First-principles data

With r²SCAN, we obtain for a (100) slab of monoclinic intermetallic Mn$_{2}$Pd$_{6}$Ag (C2/m) (8.2 Å slab) (remark: not the ground state) a DOS within ~0.2 eV of E$_{F}$ of 0.611 states/eV per atom, a DOS spin polarization near E$_{F}$ of -20.75 % and a largest atomic spin magnetic moment of 4.398 Bohr magnetons.
With GGA-PBEsol, we obtain for orthorhombic silver chromium tin selenide AgCrSnSe$_{4}$ (Imma) (remark: doubtful: it includes the strain energy of another functional's geometry) a ΔE$_{f}$ of -0.36 eV/atom.
With r2SCAN+rVV10, we obtain for Ti substituting for V in NbVFe2 (P4/mmm) (1 in 8) (remark: doubtful) a DOS within ~0.4 eV of E$_{F}$ of 0.813 states/eV per atom, a DOS spin polarization near E$_{F}$ of 19.49 %, a total spin magnetic moment of the cell of 18.21 Bohr magnetons and a largest atomic spin magnetic moment of 2.247 Bohr magnetons.
With r2SCAN+SOC, we obtain for a (100) slab of orthorhombic intermetallic HfPt$_{3}$Pd$_{4}$ (Immm) (9.8 Å slab) a DOS within ~0.2 eV of E$_{F}$ of 0.876 states/eV per atom.